Compound	System	Method	Remark	Ground-state Bader charge of Si [e]	Bader atomic charge q(Si) in the core-hole final state, hole charge counted [e]
α-quartz SiO$_{2}$(0001) with a geminal silanol density of 9.7 nm⁻²	surface Si atom (bonded to 3 O, and to N of the adsorbate; 1.0 Å below the adsorbate-free surface's top heavy atom) beside reacted NH (turned into H2NO (with OH from the slab, on Si)), coverage 0.70 per nm²	r2SCAN on r2SCAN+rVV10 geometries	other products may be lower	3.19	3.38